Simulation summary

Formula	Symmetry	System	Method	Result
hexagonal SmAuSn(10-10) surface	#186	terminated by AuSn over 2 Sm	DFT-r2SCAN	vertical relaxation of surface gold (negative towards the centre of the slab) -0.20 Å; vertical relaxation of surface tin (negative towards the centre of the slab) 0.10 Å
rhombohedral AuScO2(01-12) surface	#166	terminated by O over AuSc	DFT-r2SCAN	azimuthally averaged tensile surface stress 0.5 N/m
NaLuP2S6	P-1	(-112) surface, ending in S (out of 3 S) over S, 2 S (out of 3 S) and S	DFT-r2SCAN	surface energy γ 0.25 J m-2
orthorhombic Rb2ZnH4	#62	hole self-trapping	DFT-r2SCAN	stabilisation energy of the self-trapped state 0.81 eV; level position above the VBM 2.06 eV; energy cost of the lattice distortion 1.25 eV; activation energy for hopping 0.38 eV